First-principles data

Compound; Space group; System; Method; Remark; Result
CdZrCSe; P3m1; -2% [0001] uniaxial strain; SevenNet-l3i5 (machine-learned potential); -; "elastic strain energy 1.392 meV atom⁻¹; longitudinal stress in uniaxial tension (+) or compression (−) -0.915 GPa"
alpha-cristobalite GeO2; -; (001) biaxial strain, ε = +1.2%; LDA; -; "elastic strain energy 0.620 meV atom⁻¹; mean in-plane stress σ_∥ (positive = tensile) 0.512 GPa"
TiAlNb5Ru7; Amm2; +1% uniaxial strain along [010]; PET-OMAD-S (machine-learned potential); -; "elastic strain energy 1.003 meV atom⁻¹; longitudinal stress in uniaxial tension (+) or compression (−) 2.129 GPa"
cubic LaAlO3; Pm-3m; applied [110]–[001] shear of +1.5%; optB88-vdW; -; "elastic strain energy 1.295 meV atom⁻¹; shearing stress (τ) 2.500 GPa"
Mg2Hg3Zn3S8 (magnesium mercury zinc sulfide); P3m1; (0001) biaxial strain, ε = -1%; MACE-MPA-0 (machine-learned potential); -; "elastic strain energy 1.447 meV atom⁻¹; mean in-plane stress σ_∥ (positive = tensile) -1.001 GPa"
SnS2 (tin sulfide); I4/m; +1.5% [001] uniaxial strain; GGA-PBEsol; -; "elastic strain energy 1.422 meV atom⁻¹; longitudinal stress in uniaxial tension (+) or compression (−) 1.144 GPa"
Li4AlGa3O8 (lithium aluminum gallium oxide); P1; +2.4% (001) biaxial strain, out-of-plane dimension fixed; PET-OMAD-S+D3(BJ) (machine-learned potential); -; "elastic strain energy 8.146 meV atom⁻¹; mean in-plane stress σ_∥ (positive = tensile) 5.031 GPa"
LaLuO3 (lanthanum lutetium oxide); P3m1; (0001) biaxial strain, ε = -1.6%; GGA-PBEsol; doubtful; elastic strain energy 6.622 meV atom⁻¹